Simulation summary

TcAl<sub>2</sub> in P-1, no. 2 by r2SCAN -> net magnetic moment μ 0.00 μB/atom
BaPbSe<sub>2</sub> in R-3m, no. 166 by r²SCANh -> theoretical VBM–CBM gap 2.43 eV
BaFeNiAs<sub>2</sub> in I-4m2, no. 119, double counting: fixed, kelvin: 600 by PBEsol+DMFT at 600 K with a fixed double counting, paramagnetic -> charge gap of the paramagnetic DMFT solution 0.0 eV, DMFT mass renormalization 2.7, γ<sub>DMFT</sub> per f.u. 43.3 mJ/(mol K²), largest long-time local moment (z component, paramagnetic DMFT) 1.5 μB, highest DMFT-calculated instantaneous local moment along the quantization axis 2.20 μB
HoBi2O4I in P4/mmm by PBE -> bulk modulus B 65 GPa